First-principles data

Pt at the Σ5 symmetric tilt grain boundary on the (310) plane with [001] tilt axis in fcc Cu, most stable site, one solute atom per 0.81 nm²
functional: r²SCAN
shortest Pt-Cu distance from the solute: 2.62 Å
Bader charge of the Pt solute: -0.60 e
Voronoi volume of the Pt solute: 14.4 Å³